DFT results

compound  symmetry  method  result
(113̄) Pr₂NiTiO₆ surface  P2₁/c, #14  r2SCAN+U  surface energy γ 1.32 J/m²
ZnSe  P6222  AMSET without the carriers' screening of phonons (r2SCAN's bands fitted to HSE06's, with spin-orbit coupling)  fraction of electron scattering due to polar phonons in the pure crystal at 600 K 97 %; n-type power factor anisotropy at 600 K (AMSET, best-axis peak over worst-axis value at the same doping) 1.0; AMSET power factor at 600 K and optimal electron doping along the most favourable axis 4.4 μW/(cm K²); electron conductivity σn at 600 K (10¹⁹ electrons/cm³, AMSET) 219 S/cm; electron mobility at n = 10¹⁹ cm⁻³ and 600 K (AMSET) 136 cm² V⁻¹ s⁻¹